| Formula | Symmetry | Method | E_form [eV/atom] |
|---|---|---|---|
| WSi4C5 | P3m1 | r2SCAN | -0.10 |
| Sn3Ni2 | P-3m1 | RPA@r2SCAN | -0.07 |